First-principles data

r²SCAN+rVV10 gives triclinic Br3ClCsOV in P1, triclinic (constrained to the RbVOBr3Cl lattice) a lowest Γ-point phonon frequency excluding acoustic modes (imaginary reported as negative) of 61.66 1/cm. DFT-PBEsol gives tetragonal AgPt intermetallic in P4/nmm, tetragonal (superlattice with a 4 + 4 repeat) a basal-plane resistivity due to electron-phonon scattering at 300 K of 9.254 μΩ-cm, a c-axis resistivity due to electron-phonon scattering at 300 K of 17.67 μΩ-cm, an EPC constant λ of 0.393 and an electronic mean free path at T = 300 K of 12.31 nm. DFT-PBEsol gives tetragonal Al2AsBP2 in I-4m2, tetragonal (under uniaxial strain of +2% in the [100] direction, other dimensions fixed) an E_strain of 3.740 meV/atom and a stress along the uniaxial loading direction (positive for tension) of 3.313 GPa. LAK predicts that rhombohedral P2PbTe4 in R-3m, rhombohedral (remark: doubtful: it includes the strain energy of another functional's geometry) has an enthalpy of formation of 0.23 eV per atom.